Simulation summary

the reaction Al(CH3)* + H* → Al* + CH4* on Mo(111) by harmonic transition-state theory on r²SCAN+rVV10//rev-vdW-DF2 (remark: the same calculation in rev-vdW-DF2 missed its lab check on barriers) -> log10 of the forward rate constant in s⁻¹ (200 °C, per site at unit coverages) 3.1, log10 of the forward rate constant in s⁻¹ (300 °C, per site at unit coverages) 4.9, log10 of the forward rate constant in s⁻¹ (400 °C, per site at unit coverages) 6.1, log10 of the backward rate constant in s⁻¹ (300 °C, per site at unit coverages) 6.1
Hf-Al compound HfAl (Cmcm), off-center N on the Al site by r²SCAN + defect scattering theory (remark: not checked against measurements) -> residual resistivity in the dilute limit (averaged over directions) 56.0 μΩ cm per at.%, residual resistivity in the dilute limit (along a) 21.0 μΩ cm per at.%, residual resistivity in the dilute limit (along b) 78.9 μΩ cm per at.%, residual resistivity in the dilute limit (along c) 68.2 μΩ cm per at.%
O vacancy near the interface of orthorhombic Hf0.5Zr0.5O2(100) on amorphous SiO2, 0.3 Å into the orthorhombic Hf0.5Zr0.5O2 from interface 1, at a site bonded to 1 Hf + 1 Si + 1 Zr by HSE06 hybrid DFT (remark: one site in one model) -> net spin moment (charge state -2) 0.00 μB, shortest distance across the vacancy, Si-Hf (charge state -2) 2.60 Å
single Ta atom on freestanding pristine monolayer 1T-TiS2 by HSE06+rVV10 on r²SCAN+rVV10 geometries (remark: not checked against measurements; a lower state that displaces an atom of the sheet isn't counted) -> barrier to pass through the sheet from its deepest site 1.57 eV
amorphous Al2O3 film surface with an areal OH density of 7.2/nm², pinacolborane adsorbed, lateral cell area: 1.11 nm² by optB88-vdW//r²SCAN+rVV10 (remark: not checked against measurements; includes a surface proton's move; one patch of a glass that a learned potential made; the slab has a lower form) -> molecular adsorption energy (negative if bound) -1.29 eV
alpha-quartz SiO2 (P3221), complex formed by an Al-for-Si substitution and a C-for-Si substitution (Al_Si–C_Si), charge +1, spin 1, about C1 symmetry, nucleus: C with 3 O at 1.25 to 1.29 Å, part of the defect, 2.52 Å from the atom with the most spin by HSE06 hybrid DFT -> isotropic ¹³C hyperfine coupling a -0.17 MHz, axial ¹³C hyperfine coupling b (A∥ = a + 2b) 0.45 MHz, net spin on the atom (in its Voronoi cell) -0.002 electrons
amorphous In-Ga-Zn oxide (In:Ga:Zn = 4:2:3), In atom (bonded to 5 O; 3.77 Å from the defect) at an O vacancy holding two H (charge 0; as two H on metals; the missing O was bonded to 3 In; nearest metals In at 1.9 Å, In at 2.2 Å, In at 2.3 Å, Zn at 2.9 Å and Zn at 3.2 Å) by HSE06 on r²SCAN geometries (remark: such values missed their lab check, which had only other elements; a learned potential made the glass) -> quadrupole coupling C_Q of ¹¹⁵In -242 MHz
the reaction CH3OH* → CH3O* + H* on N-terminated ε-TaN(10-11) by RPBE//rev-vdW-DF2 (remark: not checked against measurements) -> reaction energy (each species adsorbed separately) -1.53 eV
an adatom of Hf on free-standing monolayer 1T-HfSe2 by rev-vdW-DF2 (remark: such values missed their lab check) -> transition level above valence band (0/-1) 0.56 eV, transition level below conduction band (0/-1) 0.01 eV, transition level relative to the vacuum level (0/-1) -5.14 eV
c-Si, complex formed by an In substitutional and a native Si interstitial (In_Si–Si_i), charge 0, spin 1/2, about Cs symmetry, nucleus: Si with 5 Si at 2.33 to 2.56 Å, 2.56 Å from the atom with the most spin, mean of 2 alike by DD-PBE0 on HSE06 geometries (remark: probably depends on the cell's size; the isotropic part lacks core polarization) -> isotropic ²⁹Si hyperfine coupling a -29.5 MHz, axial ²⁹Si hyperfine coupling b (A∥ = a + 2b) -1.19 MHz
C (Fd-3m), Ca on C's site, with the pure elements as reservoirs by rev-vdW-DF2 with HSE06 band edges (remark: not converged with the cell's size; not checked against measurements) -> formation energy with Fermi level in mid gap 15.40 eV, most stable charge with Fermi level in mid gap -1 e
HfO2 in the orthorhombic Pbcn structure with 6.25% Ce substitution on the cation sublattice, Hf30Ce2O64 SQS supercell, one configuration, matched to the polar phase's (001) plane at +2% biaxial strain, own lowest-energy orientation by HSE06 on r²SCAN+rVV10 geometries (remark: not checked against measurements) -> energy relative to the polar Pca21 film 48.8 meV per formula unit
Cu (Fm-3m), free-standing 0.92 nm diameter [100] nanowire, 21 atoms per repeat by PBEsol on rescaled r²SCAN geometries (remark: this method missed its lab check on elements' work functions) -> work function 4.33 eV
short-circuited WN(0001)/Pca2_1-Hf0.5Zr0.5O2(001)/WN(0001) heterostructure with each electrode terminated by its N plane, 8 cation planes in the ordered alloy film, lattice mismatch taken up by straining the NiAs-type WN, sharp-interface monodomain model, polarization relative to the cubic fluorite parent by LDA on r²SCAN+rVV10 geometries (remark: the same calculation in HSE06 missed its lab check; the electrode is strained by up to 7.2%; the relaxation didn't fully converge; an electrode reconstructed) -> electron barrier (interface that the polarization points away from) 1.13 eV, electron barrier (interface that the polarization points toward) 2.44 eV, hole barrier (interface that the polarization points away from) 2.90 eV, hole barrier (interface that the polarization points toward) 1.59 eV
the reaction cyclo[CH(SiH)CHCHCHCH]* → cyclo[CH(Si)CHCHCHCH]* + H* on Si-terminated IrSi(011) (axes b < a < c) by rev-vdW-DF2 (remark: this method missed its lab check) -> activation barrier from the adsorbed reactant 0.29 eV
β-Si3N4, interstitial Ti (Ti_i), charge +1, spin 3/2, about S6 symmetry, nucleus: N with 3 Si at 1.71 to 1.73 Å, 4.46 Å from the atom with the most spin, mean of 6 alike by PBEsol on HSE06 geometries -> isotropic ¹⁴N hyperfine coupling a 0.60 MHz, axial ¹⁴N hyperfine coupling b (A∥ = a + 2b) 0.10 MHz, quadrupole coupling eQVzz/h of ¹⁴N -2.21 MHz, net spin on the atom (in its Voronoi cell) 0.003 electrons